Computed values

The reaction O-Co(C5H5)* + N2H4 → O-Co(NHNH2)* + CpH (co-reactant's ligand exchange; following O-H* + CoCp2 → O-Co(C5H5)* + CpH; the grafted Co is bonded to one O and one OH of the surface) on α-cristobalite SiO2(101) with single silanols (one OH per surface Si) at 4.9 per nm² (in-plane supercell area 1.63 nm²) was studied in transition-state theory on HSE06-D3(BJ)//r2SCAN+rVV10 (remark: r2SCAN+rVV10 missed its lab check on barriers; a lower path may exist; a spin crossing wasn't calculated; its electronic state is in doubt; the reference surface isn't in its lowest form; this method's largest rise lies between other states), where its log10 of the number of barrier crossings per second per free site from the gas at 1 Torr, 300 °C equals -4.3 and its log10 of the number of barrier crossings per second per free site from the gas at 1 Torr, 400 °C equals -3.6.
Within transition-state theory on RPBE//r2SCAN+rVV10, the ligand transfer F* + Si(CH3)4 → CH3* + SiF(CH3)3, which hands CH3 to a top Y atom (originally bonded to 8 F) on YF3(010) facet (1.66 nm² slab cell) (remark: r2SCAN+rVV10 missed its lab check on barriers) is found to have a common logarithm of the reaction frequency per free site in s⁻¹ at 150 °C, gas supplied at 1 Torr of -37.7, a common logarithm of the reaction frequency per free site in s⁻¹ at 250 °C, gas supplied at 1 Torr of -30.4 and a common logarithm of the reaction frequency per free site in s⁻¹ at 350 °C, gas supplied at 1 Torr of -25.4.